Calculated properties

CaCuSb (P6₃/mmc), C at the Sb position, growth conditions giving the lowest defect formation energy by r2SCAN with HSE06 band edges -> defect formation enthalpy with the Fermi energy at midgap 2.61 eV
ordered Hf₀.₅Ti₀.₅O₂ (P-1), Al at the Ti position by r2SCAN with HSE06 band edges -> 300 K emission peak width (FWHM) for capture of a CBM electron by the 0 charge state 0.66 eV